Simulation summary

Formula, Symmetry, System, Theory, Result
Sn2SiGe7C10, "C2, monoclinic", -, r²SCAN, atomic volume 13 A^3/atom
Zn3Cd2S3Te2, "R3m, rhombohedral", "(11-20) surface plane, 8.2 Å thick", PBE+D3, IP 5.4 eV
wurtzite cadmium sulphide, -, "indium atom occupying a cadmium lattice site (InCd), 1-in-18 replacement", GGA-PBE, unit cell dimension a 4.205 angstrom; lattice parameter c 6.855 angstrom; mean distance between the dopant and its 4 nearest neighbours 2.551 angstrom; ΔV_atom/V_atom 1.009 %
Nb2ScLaO8, "I-4, tetragonal", -, MACE-MPA-0 (machine-learned potential), frequency of the highest optical mode at Γ in the computed cell 765.2 cm⁻¹; enthalpy of mixing ΔH_mix from the I41/a end members LaNbO4 and ScNbO4 51.14 meV per atom